According to r²SCANh, Cd3As2O6 (C2/m) has an atomic volume of 18 Å³/atom.

According to DFT (r2SCAN), Ce4NiSb4 (I-42m) has a bulk elastic modulus of 56 GPa.

According to r²SCAN+rVV10, Sr3GeO (Pnma) has a bulk elastic modulus of 51 GPa.

According to DFT (r2SCAN), Mg3InTi12N12S6 (P-31m) has a bulk elastic modulus of 67 GPa.

At the r²SCAN+rVV10 level, K2CuVTe4 (Fddd) shows an atomic volume of 33 Å³/atom.

According to hybrid DFT (HSE06), MgVO2 (P4/m) has a calculated E_gap of 2.9 eV.

At the hybrid DFT (HSE06) level, Rb2CaO2 (I-42d) shows a calculated direct band gap of 3.94 eV.

According to DFT (r2SCAN), NaMgHf2B6 (P-3m1) has a ΔEf of -0.6 eV atom⁻¹.

At the DFT (r2SCAN) level, Cu2Si2O5 (Cmcm) shows a ΔEf of -2.1 eV atom⁻¹.

At the r²SCAN+rVV10 level, Al2GeSb2SiO12 (Cmm2) shows a shear modulus of 150 GPa and a modulus of elasticity of 374 GPa.

At the r²SCAN+rVV10 level, Te2Se (P6_3mc) shows a total magnetic moment per atom of 0.0 μB/atom.

According to DFT (r2SCAN), Mo5As4 (I4/m) has a shear modulus of 90 GPa and a modulus of elasticity of 229 GPa.